Computed values

| Formula | Symmetry | Case | Functional | Remark | Result | measured |
|---|---|---|---|---|---|---|
| zirconium(IV) silicate | - | H hopping between interstitial positions, zircon-type, +1 charge state | RPA+ on HSE06's orbitals | this method missed its lab check | migration energy E_m parallel to [0 0 1] 0.46 eV | - |
| magnesium monoxide | - | vanadium hopping between interstitial positions, +2 charge state, unpaired electrons: 3 | HSE06 hybrid DFT | In r2SCAN a form with the displaced host atom further from the guest, or the host further rearranged, lies up to 0.2 eV below the lowest compact form | energy barrier for three-dimensional migration 1.36 eV | - |
| Ba10Bi7O30Sb3 | P-1, No. 2 | H in an interstitial position, in the growth that favours it most | r²SCAN with HSE06 band edges | further charges may be stable | formation energy ΔE_f with the Fermi level at the center of the bandgap 1.06 eV | - |
| lanthanum rhodium oxide | Pnma, No. 62 | missing O atom, site 8d at 0.2 0.55 0.7 | HSE06 hybrid DFT | - | ε(+/0) − E_v 0.11 eV; E_c − ε(+/0) 2.02 eV; ε(0/-) − E_v 1.20 eV; E_c − ε(0/-) 0.93 eV | - |
| Ba3Hf2O7 | I4/mmm, No. 139 | Cl substituting for O, site 4e at 0 0 0.31, in the growth that favours it most | r²SCAN with HSE06 band edges | - | formation energy ΔE_f with the Fermi level at the center of the bandgap 0.22 eV | - |
| gallium mononitride | - | As substituting for N complexed with F substituting for N | HSE06 hybrid DFT | - | ε(2+/0) − E_v 2.20 eV; E_c − ε(2+/0) 0.99 eV | - |
| wilkmanite (trinickel tetraselenide) | C2/m, No. 12 | (0 0 1)-oriented surface, terminated by Se over Ni | r2SCAN meta-GGA | - | mean in-plane tensile surface stress 2.0 N/m | - |
| F6InY | Fm-3m, No. 225 | Mg substituting for Y | r²SCAN with HSE06 band edges | further charges may be stable | ε(0/-) − E_v 3.25 eV; E_c − ε(0/-) 5.05 eV | - |
| beta-dimolybdenum nitride | - | single aluminum impurity atom | r2SCAN meta-GGA | it replaces Mo | ΔH_sol at saturation 1.74 eV; ΔV on adding the solute -1.7 Å³ per solute atom | - |
| C26H22Bi2Br6S4 | P-1 | (010) surface, ending in H over H, C, H, H, CHS, 2 C (out of C2Br) and C, from the bulk band edges | r²SCAN+rVV10 | - | ionisation energy 5.1 eV | - |
| Ba6Nb4O18Sn(0001) surface | R-3m, No. 166 | terminated by Ba over 3 O | r2SCAN meta-GGA | - | perpendicular relaxation of the outermost barium atoms away from the slab's central plane -0.24 Å | - |
| Ca2CuP3Zn2 | P63/mmc, No. 194 | Al substituting for Zn, in the growth that favours it most | r²SCAN with HSE06 band edges | - | formation energy in the +1 charge state with the Fermi level at the valence band maximum 0.13 eV; formation energy in the 0 charge state with the Fermi level at the valence band maximum 0.99 eV | - |
| InOY3(0 1 1) surface | Ama2, No. 40 | terminated by half a plane of Y over In | r²SCAN+rVV10 | - | WF 3.5 eV | - |
| B0.969Fe0.031As | F-43m | random alloy | r2SCAN meta-GGA | - | ΔE_f -0.1 eV atom⁻¹ | - |
| iron monoboride(0 1 0) surface | Cmcm, No. 63 | terminated by Fe over B | r2SCAN meta-GGA | - | WF 4.4 eV | FeB (Pnma): work function 3.6 eV |
| 4H-carborundum | - | Cl substituting for C complexed with Ga substituting for Si | HSE06 hybrid DFT | shallow levels aren't counted | max. stable charge state 2 e; min. stable charge state -2 e | - |
| trigonal trimagnesium dibismuthide | - | interstitial Mg | r²SCAN+rVV10 with HSE06 band edges | further charges may be stable | ε(2+/+) − E_v 0.23 eV; E_c − ε(2+/+) 0.01 eV; ε(+/0) − E_v 0.24 eV; E_c − ε(+/0) 0.00 eV | - |
| As2Ba3O16P4 | C2/c, No. 15 | interstitial As | HSE06 hybrid DFT | further charges may be stable | ε(3+/2+) − E_v 2.49 eV; E_c − ε(3+/2+) 3.68 eV; ε(2+/+) − E_v 2.51 eV; E_c − ε(2+/+) 3.66 eV; ε(+/0) − E_v 2.87 eV; E_c − ε(+/0) 3.30 eV | - |
| cubic yttrium sesquioxide | Ia-3, No. 206 | Zn substituting for Y | HSE06 hybrid DFT | the host may rearrange around Zn_Y(+1); the host may rearrange around Zn_Y(+2) | ε(2+/+) − E_v 0.21 eV; E_c − ε(2+/+) 5.45 eV | - |
| CoF6Zn(0001) surface | R-3, No. 148 | terminated by half a plane of Zn over 3 F | r²SCAN+U | - | occupied surface-state energy relative to the VBM 0.75 eV; mean in-plane tensile surface stress -0.8 N/m | - |
| O2RbSc(0001) surface | R-3m, No. 166 | terminated by half a plane of Rb over O, from the bulk band edges | HSE06 hybrid DFT | The ionisation energy lies outside the usual range, so it may be wrong | electron affinity (EA) -3.1 eV | - |
| NiRh3Ga2 | P-3m1 | (11-20) surface, ending in NiRh3Ga2 over NiRh3Ga2 | r2SCAN meta-GGA | - | Rh magnetic moment (topmost sites, within atomic spheres) 0.31 μ_B; Ni magnetic moment (topmost sites, within atomic spheres) 1.06 μ_B | - |
| orthorhombic dicobalt silicide | - | dilute B substituting for Si | r2SCAN meta-GGA | - | ΔH_sol at saturation 1.10 eV; ΔV on adding the solute -3.6 Å³ per solute atom | - |
| As3SbTe6 | P21/m, No. 11 | missing As atom, site 2e at 0.58 0.25 0.63 | HSE06 hybrid DFT | - | ε(+/3-) − E_v 0.41 eV; E_c − ε(+/3-) 0.26 eV | - |